Calculated properties

DFT-r2SCAN gives interstitial cobalt in Ge (charge +1, 2 unpaired electrons) a cobalt–germanium distance for the 4 closest germanium neighbors of 2.52 Å, a k_stretch(Co–Ge) for the 4 nearest Ge atoms of 2.2 eV/Å², a d(Co–Ge) for the 5th–10th nearest Ge atoms of 2.86 Å and a bond-stretching force constant k between Co and its 5th through 10th closest Ge atoms of 0.8 eV/Å².